First-principles data

[PBEsol at r2SCAN's lattice] rhombohedral LaAlO3 in R-3c, interstitial H, charge -1, Ci symmetry, local vibrational mode: the highest of 3: vibrational wavenumber in the harmonic approximation using a cell with 80 sites and a single k point = 2016 1/cm
[r2SCAN+rVV10] tetragonal (P42/nmc) ZrO2 with Eu on 12.5% of the cation sites and compensating vacancies on 3.12% of the O sites, stress-free, one quasi-random Zr28Eu4O62 cell (remark: the cell is held, and may deform if free): effective polar-mode frequency = 232 1/cm
[RPBE] dangling bond of Si3≡Si• type near the Si(001)/Si2N2O interface, 1.0 Å into the Si from interface 2, total charge 0, reaction: Si• + H2O → Si-OH + H (remark: one path at one site in one model; the bonds that change differ from those named; the released atom ends up bonded, not free; not checked against measurements): TS energy referenced to the separated reactants, neutral dangling bond and gas-phase H2O = 1.77 eV, final-state energy on the reaction path, measured from the unreacted neutral dangling bond and isolated H2O = 0.75 eV
[rev-vdW-DF2] clean Si(001)-(2×1) surface, band of the wag of GeH2 bonded to Ge (mixed with the wag of H bonded to Ge and Si; the higher in wavenumber of 2 such; one mode per cell) at the reacting site after the step Ge2H6(g) → Ge2H5* + H* (at the two atoms of one dimer (bare Si and bare Ge)), 2.4 nm² per periodic cell (remark: not checked against measurements; the product may have lower forms): IIR per cell (E ⊥ surface) = 19 km/mol
[r2SCAN] amorphous InGaZnO_x (In/Ga/Zn molar ratio 1/4/1), O atom (bonded to 2 Ga and 1 Zn; 3.08 Å from the defect) at an O vacancy with one H 2.5 Å away (charge +1; as H on metal; the missing O was bonded to 3 Ga; the metals nearest to the vacant site are Ga at 1.8 Å, Ga at 2.2 Å, Ga at 2.3 Å, Zn at 2.8 Å and Ga at 3.1 Å) (remark: such values missed their lab check; a learned potential made the glass): ¹⁷O quadrupolar coupling constant C_Q = 4.59 MHz, electric field gradient asymmetry parameter = 0.78
[optB86b-vdW on r2SCAN geometries] IrSi (iridium monosilicide) in Pnma, zirconium diffusion by exchange with a vacancy, Ir-site species + V_Ir pair, cell setting with b < a < c (remark: not checked against measurements; activation energies built on it missed their lab check): Em along [010] = 2.46 eV, upper limit on the migration energy for diffusion in all three dimensions = 3.05 eV, peak energy of the highest impurity–vacancy exchange step, measured from the most strongly bound impurity–vacancy pair = 2.46 eV
[rev-vdW-DF2] (2×1)-reconstructed Ge(100) surface with each dimer capped by one SH and one H and all SH on the same side of the row, band of the Ge-S stretch of SH bonded to Ge (mixed with the Ge-S stretch of S bonded to Ge and Si; 2 modes per cell) at the reacting site after the step S-H* + SiMe3(NMe2) → S-SiMe3* + HNMe2, 1.3 nm² per periodic cell (remark: the product may have lower forms): mean harmonic wavenumber weighted by IR intensity = 359 1/cm
[HSE06 on r2SCAN geometries] amorphous oxide of Ga and Zn in the atomic ratio 5:1, O atom (bonded to 2 Ga and 1 Zn; 3.08 Å from the defect) at an O vacancy holding two H (charge 0; as two H on metals; the missing O was bonded to 3 Ga; nearest metals Ga at 1.7 Å, Ga at 1.9 Å, Ga at 2.1 Å, Zn at 2.9 Å and Ga at 3.0 Å) (remark: such values missed their lab check; a learned potential made the glass): ¹⁷O quadrupolar coupling constant C_Q = 5.87 MHz
[rev-vdW-DF2] transfer of one hydrogen atom from HCHO* to the surface, leaving HCO*, on Mo(110) initially covered with 2.3 EtCp groups/nm², slab cell with a surface area of 1.75 nm² (remark: this method missed its lab check on clean surfaces' barriers; any barrier to entering the layer is left out): ETS − E(gas-phase reactant) = -1.67 eV
[ωB97M-V/SMD//B3LYP-D4 with no outer waters] aqueous conversion of [Hf(C7H4O3)(OH)2(H2O)3] (distorted capped trigonal prismatic, singlet, ligand bound by 1 carboxyl O and 1 phenolic O) to [Hf(C7H5O3)(OH)3(H2O)] (octahedral, singlet, ligand bound by 2 carboxyl O, protonated at phenolic O), balanced by liquid water; ligand, in any protonation state: salicylate (remark: not checked against measurements): standard Gibbs energy change (ΔG°, 25 °C) = 0.1 kJ mol⁻¹
[HSE06 ΔSCF] all-amorphous Al2O3-on-InGa3Zn2O8 stack, O atom (bonded to 3 Al at 1.77 to 1.84 Å; 3.1 Å from the defect's centre; 3.4 Å into the amorphous Al2O3 from the interface) at an O vacancy (charge 0; 1.2 Å into the amorphous Al2O3 from the interface) in a stack (remark: atoms' shifts narrowly missed their lab check; one small model of the interface; includes a wider rearrangement of the stack; atoms move off their sites): oxygen 1s binding energy minus its average over the interior of the amorphous Al2O3 lacking the defect = 0.05 eV
[HSE06 ΔSCF on r2SCAN+rVV10 geometries] hydroxylated (001) surface of monoclinic ZrO2 with 7.5 bridging OH groups per nm², C atom (in C5H7O2; bonded to O and 2 C; one of 2 alike) of reacted acetylacetone (enol) (split into C5H7O2 (on Zr) and H (on O)), coverage 0.93 × 10¹⁴ cm⁻² (remark: not checked against measurements; other products may be lower): C 1s CLS relative to the C bonded to O and 2 C in gas-phase acetylacetone (Hacac), with C–O bond 1.25 Å and C–C bonds 1.43 to 1.50 Å = -1.07 eV
[RPBE//rev-vdW-DF2] the reaction 5 MoH2Cp2(g) + 3 SiCl4(g) + 28/3 H2(g) → Mo5Si3(s) + 50/3 CH3CCH(g) + 12 HCl(g) (remark: this method missed its lab check, putting depositions too far uphill): electronic energy change of the reaction, ΔE = 22.37 eV, Gibbs free energy change at 200 °C for gaseous reactants and products each at 1 bar = 10.93 eV, Gibbs free energy change at 300 °C for gaseous reactants and products each at 1 bar = 8.50 eV, Gibbs free energy change at 400 °C for gaseous reactants and products each at 1 bar = 6.10 eV
[TASK] V_Al near the Si3N4/Al0.25Ga0.75N interface on the polar faces of Al0.25Ga0.75N, at 3.2 Å into Al0.25Ga0.75N off interface 1, the Al0.25Ga0.75N (0001) metal-polar face bordering Si3N4, with bonds to 4 N (remark: one site in one model; the defect moves or rebonds away from this site; the same calculation in HSE06 missed its lab check): effective electron correlation energy, U_eff, of the defect in charge state -1 = 0.36 eV
[RPBE//r2SCAN+rVV10] amorphous form of HfF4, ligand transfer F* + Al(CH3)3 → CH3* + AlF(CH3)2, which hands CH3 to a top Hf atom (originally bonded to 6 F), 1.39 nm² slab cell (remark: r2SCAN+rVV10 missed its lab check on barriers; a higher saddle may lie on the way; a lower path may exist; a more strongly bound state lies off this path; one site of one small amorphous model): effective barrier including desorption, defined as the largest rise from any state to a later state = 0.64 eV
[RPBE on r2SCAN geometries] Ti2AlC in P63/mmc, hafnium diffusion by exchange with a vacancy, Al-site substitutional–vacancy pair, vacancy also on the Al site (remark: not checked against measurements; an upper bound; activation energies built on it missed their lab check): Em in the (001) plane = 0.96 eV, peak energy of the highest impurity–vacancy exchange step, measured from the most strongly bound impurity–vacancy pair = 0.74 eV